DFT (PBE) run on GaBSb2 (space group #160), (11-20) surface, 8.1 Å film finished: surface energy γ = 0.39 J/m^2
PBE+D3(BJ) run on MgCdCl4 (space group #12) finished: lattice parameter a = 11.87 Å, b = 3.725 Å, lattice parameter c = 6.506 Å, theoretical density = 3.271 g/cm³, ⟨d_NN⟩ = 2.539 Å, conventional-cell β = 100.6 °
DFT (PBE) run on Rh2O3(II)-type In2O3, (100) surface, 16.0 Å film finished: IP = 5.93 eV [observed: In2O3 (Ia-3): ionisation energy = 8.15 eV]
MEAM (force field) run on Fe4Ni (space group #12) finished: cell volume per atom = 11.7 A^3/atom
DFT-LDA run on YGaAl2N4 (space group #12), (010) surface, 6.1 Å film (remark: doubtful: it includes the strain energy of another functional's geometry) finished: surface energy γ = 2.08 J/m^2
DFT (PBEsol) run on In3Al2As5 (space group #8), Sn substitutional on In (site 2 of 2), 1 in 9 finished: theoretical energy gap between occupied and unoccupied states = 0.000 eV
HSE06@PBE run on SnGeSe2 (space group P21/m), sheet, 1 layer finished: IP = 5.02 eV
DFT (r2SCAN) run on YLuTa2O8 (space group #3) finished: hole effective mass (harmonic mean over directions) = 3.347 m₀
DFT (PBEsol) run on MnAuZn2 (space group #123) finished: theoretical band gap = 0.00 eV
DFT (PBE) run on MoRuN2 (space group Pnnm), (100) surface, 9.9 Å film finished: ⟨d_NN⟩ = 2.018 Å, vertical distance between the film's topmost and bottommost nuclei = 8.900 Å, shortest interatomic contact = 1.978 Å
DFT (r2SCAN) run on ZrSi2 (space group #70), neutral N interstitial defect, 36-atom cell, Si-rich finished: formation energy E_f = -0.04 eV
DFT (PBEsol) run on ScNbSi (space group #69) finished: formation energy = -0.67 eV per atom
PBE0@PBE run on SnSe2O6 (space group Pa-3), Ge substituting for Sn, 1 in 4 finished: theoretical width of the largest electronic gap close to E_F = 5.512 eV, theoretical energy gap between occupied and unoccupied states = 5.512 eV
DFT (PBE) run on TiV3O8 (space group #65), Cl substitutional on O (site 1 of 3), 1 in 16 finished: lattice parameter a = 6.393 Å, b = 7.083 Å, lattice parameter c = 5.810 Å, average distance from the impurity site to the 3 nearest atoms = 2.415 Å, volumetric strain based on volume per atom = 8.214 %
DFT (PBEsol) run on wurtzite AlAs (space group #186), (10-10) surface, 17.4 Å film finished: electron affinity χ = 3.88 eV [observed: AlAs (zincblende, F-43m): electron affinity = 3.5 eV (298 K)]
DFT (PBE) run on SnSiC2 (space group #160), (11-20) surface, 8.4 Å film finished: IP = 4.76 eV